According to Boltzmann equation in r²SCAN, caesium iodate in R3m (temperature: 300) has an isotropic average of the lattice thermal conductivity at 300 K at the r2SCAN level of 1.07 W m-1 K-1, a κ_lat along the lowest-conductivity axis (T = 300 K, BTE, r²SCAN) of 1.02 W m-1 K-1, a ratio of κL in the most conductive direction to that in the least conductive at 300 K (Boltzmann transport, r²SCAN) of 1.08, a mean relative phonon linewidth at 300 K (BTE, r2SCAN) of 5.80 % and a relative coherence contribution to the lattice thermal conductivity at 300 K (BTE, r2SCAN) of 10.00 %.
At the r2SCAN level, SrTh₂GeNb₂O₁₂ in C2/c shows a magnetization M of 0.00 μ_B/atom.
At the HSE06 level, RuPS in P2₁/c shows a calculated E_gap of 2.16 eV.
At the r²SCAN+U level, AlWO₄ in C2/m (temperature: 300, grain: 20) shows a lattice thermal conductivity along the most conductive direction at 300 K (BTE, r2SCAN+U) of 44.45 W m-1 K-1, a directionally averaged isotopically pure lattice thermal conductivity κ_lat at 300 K from the Boltzmann transport equation with r²SCAN+U of 32.64 W m-1 K-1, a four-phonon scattering fraction for heat-carrying modes at 300 K from the Boltzmann transport equation with r2SCAN+U of 2.0 %, a MFP above which phonons contribute half of κL at 300 K from the Boltzmann transport equation with r²SCAN+U of 69.9 nm, a κL along a at 300 K (BTE, r2SCAN+U) of 24.98 W m-1 K-1 and a b-axis lattice thermal conductivity κl at T = 300 K from Boltzmann transport theory at the r²SCAN+U level of 44.45 W m-1 K-1.